Compound & Functional & Remark & Result \\
\hline
amorphous Si0.634B0.085C0.28:H (18 at.% H, mass density 1.902 g cm⁻³) & r2SCAN+rVV10 & a learned potential made the glass; this method failed its lab check; its conductivities tend to be low & 100 K thermal conductivity by the Allen-Feldman (AF) method 0.287 W/mK; 150 K thermal conductivity by the Allen-Feldman (AF) method 0.394 W/mK; 200 K thermal conductivity by the Allen-Feldman (AF) method 0.462 W/mK; 250 K thermal conductivity by the Allen-Feldman (AF) method 0.505 W/mK; 400 K thermal conductivity by the Allen-Feldman (AF) method 0.567 W/mK; 500 K thermal conductivity by the Allen-Feldman (AF) method 0.585 W/mK \\
amorphous ZrYON (32.1 at.% Zr, 4.4 at.% Y, 48.9 at.% O and 14.6 at.% N) & r2SCAN+rVV10 & a learned potential made the glass; this method failed its lab check; its conductivities tend to be low & 100 K thermal conductivity by the Allen-Feldman (AF) method 0.495 W/mK; 150 K thermal conductivity by the Allen-Feldman (AF) method 0.698 W/mK; 200 K thermal conductivity by the Allen-Feldman (AF) method 0.839 W/mK; 250 K thermal conductivity by the Allen-Feldman (AF) method 0.937 W/mK; 400 K thermal conductivity by the Allen-Feldman (AF) method 1.09 W/mK; 500 K thermal conductivity by the Allen-Feldman (AF) method 1.13 W/mK \\
amorphous Si57Hf29Pb14 oxide & r2SCAN+rVV10 & a learned potential made the glass; this method failed its lab check; its conductivities tend to be low & 100 K thermal conductivity by the Allen-Feldman (AF) method 0.288 W/mK; 150 K thermal conductivity by the Allen-Feldman (AF) method 0.380 W/mK; 200 K thermal conductivity by the Allen-Feldman (AF) method 0.445 W/mK; 250 K thermal conductivity by the Allen-Feldman (AF) method 0.492 W/mK; 400 K thermal conductivity by the Allen-Feldman (AF) method 0.579 W/mK; 500 K thermal conductivity by the Allen-Feldman (AF) method 0.611 W/mK \\
amorphous Se-Ge-Si-P (16 at.% Ge, 11 at.% Si and 6 at.% P, balance Se) & r2SCAN+rVV10 & a learned potential made the glass; this method failed its lab check; its conductivities tend to be low & 600 K thermal conductivity by the Allen-Feldman (AF) method 0.132 W/mK \\
amorphous hafnium niobium tungsten zirconium oxide (Hf0.31Nb0.25W0.23Zr0.21O2.355) & r2SCAN+rVV10 & a learned potential made the glass; the cells have voids; this method failed its lab check; its conductivities tend to be low & 600 K thermal conductivity by the Allen-Feldman (AF) method 0.771 W/mK \\
an amorphous solid of 63.3% In2O3, 13.0% SnO2, 23.7% ZnO by moles & r2SCAN+rVV10 & a learned potential made the glass; this method failed its lab check; its conductivities tend to be low & 600 K thermal conductivity by the Allen-Feldman (AF) method 0.922 W/mK \\
amorphous Se-Sn (13 at.% Sn, balance Se) & r2SCAN+rVV10 & a learned potential made the glass; this method failed its lab check; its conductivities tend to be low & 100 K thermal conductivity by the Allen-Feldman (AF) method 0.119 W/mK; 150 K thermal conductivity by the Allen-Feldman (AF) method 0.125 W/mK; 200 K thermal conductivity by the Allen-Feldman (AF) method 0.127 W/mK; 250 K thermal conductivity by the Allen-Feldman (AF) method 0.128 W/mK; 400 K thermal conductivity by the Allen-Feldman (AF) method 0.130 W/mK; 500 K thermal conductivity by the Allen-Feldman (AF) method 0.130 W/mK \\
amorphous Si0.568N0.432:H (26 at.% H, mass density 2.024 g cm⁻³) & r2SCAN+rVV10 & a learned potential made the glass; this method failed its lab check; its conductivities tend to be low & 100 K thermal conductivity by the Allen-Feldman (AF) method 0.297 W/mK; 150 K thermal conductivity by the Allen-Feldman (AF) method 0.425 W/mK; 200 K thermal conductivity by the Allen-Feldman (AF) method 0.515 W/mK; 250 K thermal conductivity by the Allen-Feldman (AF) method 0.579 W/mK; 400 K thermal conductivity by the Allen-Feldman (AF) method 0.690 W/mK; 500 K thermal conductivity by the Allen-Feldman (AF) method 0.727 W/mK \\
amorphous Se-Sb-Ge (25 at.% Sb and 19 at.% Ge, balance Se) & r2SCAN+rVV10 & a learned potential made the glass; this method failed its lab check; its conductivities tend to be low & 600 K thermal conductivity by the Allen-Feldman (AF) method 0.162 W/mK \\
amorphous Te-Sb (26 at.% Sb, balance Te) & r2SCAN+rVV10 & a learned potential made the glass; this method failed its lab check; its conductivities tend to be low & 100 K thermal conductivity by the Allen-Feldman (AF) method 0.155 W/mK; 150 K thermal conductivity by the Allen-Feldman (AF) method 0.161 W/mK; 200 K thermal conductivity by the Allen-Feldman (AF) method 0.163 W/mK; 250 K thermal conductivity by the Allen-Feldman (AF) method 0.164 W/mK; 400 K thermal conductivity by the Allen-Feldman (AF) method 0.165 W/mK; 500 K thermal conductivity by the Allen-Feldman (AF) method 0.166 W/mK \\
amorphous calcium boron aluminum oxide (Ca0.36B0.35Al0.29O1.32) & r2SCAN+rVV10 & a learned potential made the glass; this method failed its lab check; its conductivities tend to be low & 600 K thermal conductivity by the Allen-Feldman (AF) method 0.938 W/mK \\
amorphous IZO (In:Zn = 74:26) & r2SCAN+rVV10 & a learned potential made the glass; this method failed its lab check; its conductivities tend to be low & 600 K thermal conductivity by the Allen-Feldman (AF) method 0.886 W/mK \\
amorphous tin zinc germanium oxide (Sn0.64Zn0.25Ge0.11O1.75) & r2SCAN+rVV10 & a learned potential made the glass; this method failed its lab check; its conductivities tend to be low & 100 K thermal conductivity by the Allen-Feldman (AF) method 0.432 W/mK; 150 K thermal conductivity by the Allen-Feldman (AF) method 0.575 W/mK; 200 K thermal conductivity by the Allen-Feldman (AF) method 0.673 W/mK; 250 K thermal conductivity by the Allen-Feldman (AF) method 0.742 W/mK; 400 K thermal conductivity by the Allen-Feldman (AF) method 0.849 W/mK; 500 K thermal conductivity by the Allen-Feldman (AF) method 0.882 W/mK \\
amorphous HfAlON (30.4 at.% Hf, 9.6 at.% Al, 30 at.% O and 30 at.% N) & r2SCAN+rVV10 & a learned potential made the glass; this method failed its lab check; its conductivities tend to be low & 100 K thermal conductivity by the Allen-Feldman (AF) method 0.366 W/mK; 150 K thermal conductivity by the Allen-Feldman (AF) method 0.507 W/mK; 200 K thermal conductivity by the Allen-Feldman (AF) method 0.624 W/mK; 250 K thermal conductivity by the Allen-Feldman (AF) method 0.714 W/mK; 400 K thermal conductivity by the Allen-Feldman (AF) method 0.868 W/mK; 500 K thermal conductivity by the Allen-Feldman (AF) method 0.917 W/mK \\
amorphous Si0.228C0.489N0.283:H (8 at.% H, mass density 2.887 g cm⁻³) & r2SCAN+rVV10 & a learned potential made the glass; the alloy has partly unmixed; this method failed its lab check; its conductivities tend to be low & 100 K thermal conductivity by the Allen-Feldman (AF) method 0.474 W/mK; 150 K thermal conductivity by the Allen-Feldman (AF) method 0.805 W/mK; 200 K thermal conductivity by the Allen-Feldman (AF) method 1.08 W/mK; 250 K thermal conductivity by the Allen-Feldman (AF) method 1.30 W/mK; 400 K thermal conductivity by the Allen-Feldman (AF) method 1.71 W/mK; 500 K thermal conductivity by the Allen-Feldman (AF) method 1.85 W/mK \\
amorphous hafnium aluminum silicon oxide (Hf0.46Al0.3Si0.24O1.85) & r2SCAN+rVV10 & a learned potential made the glass; this method failed its lab check; its conductivities tend to be low & 100 K thermal conductivity by the Allen-Feldman (AF) method 0.345 W/mK; 150 K thermal conductivity by the Allen-Feldman (AF) method 0.494 W/mK; 200 K thermal conductivity by the Allen-Feldman (AF) method 0.611 W/mK; 250 K thermal conductivity by the Allen-Feldman (AF) method 0.699 W/mK; 400 K thermal conductivity by the Allen-Feldman (AF) method 0.850 W/mK; 500 K thermal conductivity by the Allen-Feldman (AF) method 0.900 W/mK \\
amorphous Se-Te-Ge-As (29 at.% Te, 24 at.% Ge and 7 at.% As, balance Se) & r2SCAN+rVV10 & a learned potential made the glass; this method failed its lab check; its conductivities tend to be low & 100 K thermal conductivity by the Allen-Feldman (AF) method 0.118 W/mK; 150 K thermal conductivity by the Allen-Feldman (AF) method 0.124 W/mK; 200 K thermal conductivity by the Allen-Feldman (AF) method 0.126 W/mK; 250 K thermal conductivity by the Allen-Feldman (AF) method 0.127 W/mK; 400 K thermal conductivity by the Allen-Feldman (AF) method 0.129 W/mK; 500 K thermal conductivity by the Allen-Feldman (AF) method 0.129 W/mK \\
amorphous silicon sodium aluminum oxide (Si0.41Na0.32Al0.27O1.385) & r2SCAN+rVV10 & a learned potential made the glass; this method failed its lab check; its conductivities tend to be low & 600 K thermal conductivity by the Allen-Feldman (AF) method 0.965 W/mK \\
amorphous SiSrMgON (32.8 at.% Si, 6.6 at.% Sr, 2.1 at.% Mg, 26.9 at.% O and 31.6 at.% N) & r2SCAN+rVV10 & a learned potential made the glass; this method failed its lab check; its conductivities tend to be low & 600 K thermal conductivity by the Allen-Feldman (AF) method 1.17 W/mK \\
amorphous B0.808N0.192:H (27 at.% H, mass density 2.428 g cm⁻³) & r2SCAN+rVV10 & a learned potential made the glass; the glass is under strong stress; the alloy has partly unmixed; this method failed its lab check; its conductivities tend to be low & 600 K thermal conductivity by the Allen-Feldman (AF) method 2.06 W/mK \\
amorphous Se-Ge-As (33 at.% Ge and 12 at.% As, balance Se) & r2SCAN+rVV10 & a learned potential made the glass; this method failed its lab check; its conductivities tend to be low & 600 K thermal conductivity by the Allen-Feldman (AF) method 0.169 W/mK \\
amorphous Te-Ge-Sb-Se (12 at.% Ge, 11 at.% Sb and 5 at.% Se, balance Te) & r2SCAN+rVV10 & a learned potential made the glass; this method failed its lab check; its conductivities tend to be low & 100 K thermal conductivity by the Allen-Feldman (AF) method 0.132 W/mK; 150 K thermal conductivity by the Allen-Feldman (AF) method 0.136 W/mK; 200 K thermal conductivity by the Allen-Feldman (AF) method 0.138 W/mK; 250 K thermal conductivity by the Allen-Feldman (AF) method 0.138 W/mK; 400 K thermal conductivity by the Allen-Feldman (AF) method 0.139 W/mK; 500 K thermal conductivity by the Allen-Feldman (AF) method 0.139 W/mK \\
amorphous Se-Te-Ge (38 at.% Te and 12 at.% Ge, balance Se) & r2SCAN+rVV10 & a learned potential made the glass; this method failed its lab check; its conductivities tend to be low & 600 K thermal conductivity by the Allen-Feldman (AF) method 0.128 W/mK \\
amorphous Si75N25 at 2.549 g/cm³ & r2SCAN+rVV10 & a learned potential made the glass; this method failed its lab check; its conductivities tend to be low & 600 K thermal conductivity by the Allen-Feldman (AF) method 0.911 W/mK \\
amorphous SiLaON (30.8 at.% Si, 8.7 at.% La, 32.1 at.% O and 28.4 at.% N) & r2SCAN+rVV10 & a learned potential made the glass; this method failed its lab check; its conductivities tend to be low & 100 K thermal conductivity by the Allen-Feldman (AF) method 0.343 W/mK; 150 K thermal conductivity by the Allen-Feldman (AF) method 0.511 W/mK; 200 K thermal conductivity by the Allen-Feldman (AF) method 0.638 W/mK; 250 K thermal conductivity by the Allen-Feldman (AF) method 0.734 W/mK; 400 K thermal conductivity by the Allen-Feldman (AF) method 0.905 W/mK; 500 K thermal conductivity by the Allen-Feldman (AF) method 0.965 W/mK \\
amorphous titanium tantalum niobium silicon oxide (Ti0.53Ta0.3Nb0.11Si0.06O2.205) & r2SCAN+rVV10 & a learned potential made the glass; this method failed its lab check; its conductivities tend to be low & 600 K thermal conductivity by the Allen-Feldman (AF) method 1.05 W/mK \\
amorphous (HfO$_2$)$_{0.571}$(Ta$_2$O$_5$)$_{0.25}$(La$_2$O$_3$)$_{0.179}$ & r2SCAN+rVV10 & a learned potential made the glass; this method failed its lab check; its conductivities tend to be low & 600 K thermal conductivity by the Allen-Feldman (AF) method 0.876 W/mK \\
amorphous Si50Hf27Al23 oxynitride with 50% N & r2SCAN+rVV10 & a learned potential made the glass; this method failed its lab check; its conductivities tend to be low & 100 K thermal conductivity by the Allen-Feldman (AF) method 0.336 W/mK; 150 K thermal conductivity by the Allen-Feldman (AF) method 0.503 W/mK; 200 K thermal conductivity by the Allen-Feldman (AF) method 0.635 W/mK; 250 K thermal conductivity by the Allen-Feldman (AF) method 0.736 W/mK; 400 K thermal conductivity by the Allen-Feldman (AF) method 0.920 W/mK; 500 K thermal conductivity by the Allen-Feldman (AF) method 0.985 W/mK \\
amorphous silicon sodium aluminum oxide (Si0.54Na0.3Al0.16O1.47) & r2SCAN+rVV10 & a learned potential made the glass; this method failed its lab check; its conductivities tend to be low & 100 K thermal conductivity by the Allen-Feldman (AF) method 0.444 W/mK; 150 K thermal conductivity by the Allen-Feldman (AF) method 0.603 W/mK; 200 K thermal conductivity by the Allen-Feldman (AF) method 0.710 W/mK; 250 K thermal conductivity by the Allen-Feldman (AF) method 0.786 W/mK; 400 K thermal conductivity by the Allen-Feldman (AF) method 0.919 W/mK; 500 K thermal conductivity by the Allen-Feldman (AF) method 0.967 W/mK \\
amorphous La50Hf40Bi10 oxide & r2SCAN+rVV10 & a learned potential made the glass; this method failed its lab check; its conductivities tend to be low & 100 K thermal conductivity by the Allen-Feldman (AF) method 0.392 W/mK; 150 K thermal conductivity by the Allen-Feldman (AF) method 0.521 W/mK; 200 K thermal conductivity by the Allen-Feldman (AF) method 0.611 W/mK; 250 K thermal conductivity by the Allen-Feldman (AF) method 0.672 W/mK; 400 K thermal conductivity by the Allen-Feldman (AF) method 0.764 W/mK; 500 K thermal conductivity by the Allen-Feldman (AF) method 0.790 W/mK \\
amorphous Sb-Te-Ge-S (26 at.% Te, 24 at.% Ge and 14 at.% S, balance Sb) & r2SCAN+rVV10 & a learned potential made the glass; this method failed its lab check; its conductivities tend to be low & 100 K thermal conductivity by the Allen-Feldman (AF) method 0.147 W/mK; 150 K thermal conductivity by the Allen-Feldman (AF) method 0.154 W/mK; 200 K thermal conductivity by the Allen-Feldman (AF) method 0.156 W/mK; 250 K thermal conductivity by the Allen-Feldman (AF) method 0.158 W/mK; 400 K thermal conductivity by the Allen-Feldman (AF) method 0.159 W/mK; 500 K thermal conductivity by the Allen-Feldman (AF) method 0.159 W/mK \\
amorphous SnGe5SbTe3 & r2SCAN+rVV10 & a learned potential made the glass; this method failed its lab check; its conductivities tend to be low & 100 K thermal conductivity by the Allen-Feldman (AF) method 0.179 W/mK; 150 K thermal conductivity by the Allen-Feldman (AF) method 0.189 W/mK; 200 K thermal conductivity by the Allen-Feldman (AF) method 0.194 W/mK; 250 K thermal conductivity by the Allen-Feldman (AF) method 0.196 W/mK; 400 K thermal conductivity by the Allen-Feldman (AF) method 0.198 W/mK; 500 K thermal conductivity by the Allen-Feldman (AF) method 0.199 W/mK \\